Simulation summary

When the gas-phase formation of NbHF₄ and SiF(CH₃)₃ from NbF₅ and SiH(CH₃)₃ via ligand exchange is calculated with PBE0-D3(BJ)//ωB97X-D3(BJ) (remark: not checked against measurements), the reaction enthalpy at 298 K is 9.5 kJ/mol. We ran CCSD(T)//PBE0-D3(BJ) on the gas-phase reaction Sc(MeCp)3 + NH3 → Sc(MeCp)2(NH2) + MeCpH (remark: not checked against measurements) and found that its reaction enthalpy at 298 K is 14.3 kJ/mol. When the gas-phase reaction Ti(NMe2)3(OtBu) → Ti(NMe2)3(OH) + Me2C=CH2 is calculated with ωB97M-V//PBE0-D3(BJ) (remark: not checked against measurements), the reaction enthalpy at 298 K is 75.0 kJ/mol, the Gibbs energy of reaction at 298 K and 1 bar is 19 kJ/mol, the Gibbs energy of reaction at 500 K and 1 bar is -22 kJ/mol and the Gibbs energy of reaction at 700 K and 1 bar is -63 kJ/mol. When the silyl-transfer reaction ZrCl₄ + Si₂H₆ → Zr(SiH₃)Cl₃ + SiH₃Cl in the gas phase is calculated with ωB97M-V//ωB97X-D3(BJ) (remark: not checked against measurements), the reaction enthalpy at 298 K is 106.0 kJ/mol, the Gibbs energy of reaction at 100 °C and 1 bar is 99.2 kJ/mol, the Gibbs energy of reaction at 200 °C and 1 bar is 98.1 kJ/mol, the Gibbs energy of reaction at 300 °C and 1 bar is 97.1 kJ/mol and the Gibbs energy of reaction at 400 °C and 1 bar is 96.1 kJ/mol.